Simulation summary

Task: estimate the r2SCAN result for ScYO3 (space group Pnma).
Answer: elongation of the Wulff shape 1.04, ECS flatness 1.04, dominant facet family's share of the equilibrium crystal shape (ECS) area 63 %, area-weighted mean surface energy from the Wulff construction 1.40 J m-2, ΔEf (5 nm particle) -3.714 eV atom⁻¹ and Wulff shape sphericity Ψ 0.928